Computed values

crystal	symmetry	case	theory	result
trigonal GeSiCSn	P3m1	N substituting for C (N(C)), x_N = 25%	PBE+D3(BJ)	density of states within about 0.4 eV of the Fermi energy 0.170 states/eV per atom
TaSn2S5Se	-	neutral missing Sn atom (v(Sn)) in a sheet, 36-atom supercell, elemental reference states	PET-MAD-S 1.6 (machine-learned potential)	energy of formation 2.58 eV